At the PBEsol level, LiAgTa2S6 (R3, No. 146) (remark: doubtful) shows an average ε∞ of 19.06 and an orientationally averaged refractive index in the long-wavelength limit of 4.365.

According to r2SCAN, Pt5Au (P4/mmm, No. 123) has a formation energy per atom of 0.0 eV/atom.